a perfect crystal of C11b MoSi2 (minimal cell that admits no slip, under tension along the (112) plane normal at 0 K, no transverse strain or shear, positive stress means tension) was studied in RPBE, where its normal stress at 0% elongation equals 0.1 GPa, its normal stress at 3% elongation equals 11.8 GPa, its normal stress at 6% elongation equals 20.5 GPa, its normal stress at 9% elongation equals 26.9 GPa, its normal stress at 12% elongation equals 30.9 GPa and its normal stress at 15% elongation equals 32.5 GPa.
Within PBEsol, a perfect crystal of bcc W (pulled normal to (112) at 0 K with the lateral lattice held and no shear, in its smallest cell, which allows no slip, tension positive) is found to have a normal stress at 0% elongation of -0.3 GPa, a normal stress at 3% elongation of 13.7 GPa, a normal stress at 6% elongation of 24.8 GPa, a normal stress at 9% elongation of 33.6 GPa, a normal stress at 12% elongation of 39.6 GPa and a normal stress at 15% elongation of 43.7 GPa.
Within RPBE, the Σ9 (221)[1-10] symmetric tilt grain boundary in fcc Cu (pulled along its normal at 0 K with the lateral lattice held, 40-site bicrystal 2.5 Å across at its narrowest with boundaries 12 Å apart, 450 eV cutoff, strain counted from the clean bicrystal's length, tension positive) (remark: not fully relaxed; a rearranged structure's, as it has already given way in part) is found to have a normal stress at 18.75% elongation of 8.1 GPa, a normal stress at 19.5% elongation of 8.3 GPa and a normal stress at 21% elongation of 7.6 GPa.
Within PBEsol, a perfect crystal of L12 Al3Sc (minimal cell that admits no slip, under tension along the (111) plane normal at 0 K, no transverse strain or shear, positive stress means tension) is found to have a normal stress at 18% elongation of 15.9 GPa, a normal stress at 21% elongation of 16.3 GPa, a normal stress at 22.5% elongation of 16.3 GPa, a normal stress at 23.25% elongation of 16.3 GPa, a normal stress at 24% elongation of 16.2 GPa and a normal stress at 27% elongation of 16.0 GPa.
Zr substituting for Ni at the Σ5 (310)[001] symmetric tilt grain boundary in CsCl-type NiAl (GB coverage of one Zr atom per 0.52 nm², uniaxial strain along the GB normal at 0 K with no lateral strain, 112-site bicrystal supercell, shortest dimension 5.7 Å, 13 Å between GBs, zero strain at the solute-free bicrystal length, positive in tension) was studied in RPBE, where its normal stress at 0% elongation equals -4.0 GPa, its normal stress at 3% elongation equals 2.0 GPa, its normal stress at 6% elongation equals 6.5 GPa, its normal stress at 9% elongation equals 10.3 GPa, its normal stress at 12% elongation equals 13.4 GPa and its normal stress at 15% elongation equals 15.4 GPa.
Cd substituting for Ti at the (11-21)[1-100] symmetric tilt grain boundary in hcp Ti (GB coverage of one Cd atom per 0.25 nm², uniaxial strain along the GB normal at 0 K with no lateral strain, 36-site bicrystal supercell, shortest dimension 5.1 Å, 13 Å between GBs, zero strain at the solute-free bicrystal length, positive in tension) was studied in RPBE (remark: a lower structure of the boundary may exist; the cell's two boundaries interact; the boundary hardly binds this guest, so it's unlikely to reach this coverage), where its normal stress at 0% elongation equals -0.7 GPa, its normal stress at 3% elongation equals 3.7 GPa, its normal stress at 6% elongation equals 7.2 GPa, its normal stress at 9% elongation equals 9.3 GPa, its normal stress at 12% elongation equals 10.8 GPa and its normal stress at 12.75% elongation equals 11.2 GPa.
the Σ3 (111)/[1-10] STGB in RuAl crystallising in the CsCl type (0 K tensile test along the boundary normal without Poisson contraction, 28-site bicrystal, smallest width 4.2 Å, boundary separation 12 Å, cutoff energy 450 eV, strain referenced to the pristine bicrystal length, tensile positive) was studied in r²SCAN, where its normal stress at 0% elongation equals 0.1 GPa, its normal stress at 3% elongation equals 9.4 GPa, its normal stress at 6% elongation equals 16.6 GPa, its normal stress at 9% elongation equals 22.1 GPa, its normal stress at 12% elongation equals 26.1 GPa and its normal stress at 15% elongation equals 28.3 GPa.